First-principles data

With RPBE on r2SCAN geometries, we obtain for Au in solid solution in Nb4N3 in I4/mmm, #139 (element-rich limits at μ_i = μ_i(pure element) or where a vacancy formation energy reaches zero, other compounds neglected) (remark: not checked against measurements) an equilibrium activation energy for diffusion by the interstitial mechanism, relative to its most stable site (Nb-rich limit) of 4.98 eV and an equilibrium activation energy for diffusion by the interstitial mechanism, relative to its most stable site (N-rich limit) of 6.35 eV.

With PBEsol on HSE06 geometries, we obtain for the W interstitial in wurtzite GaN in P6_3mc, #186 (charge +2, spin 1, about Cs symmetry, nucleus: Ga with 4 N at 1.90 to 2.00 Å, 2.84 Å from the atom with the most spin, mean of 2 alike) (remark: the isotropic part lacks core polarization) a gallium-69 contact hyperfine constant of 45.9 MHz and a dipolar hyperfine coupling T(⁶⁹Ga) (A∥ = A_iso + 2T) of 2.14 MHz.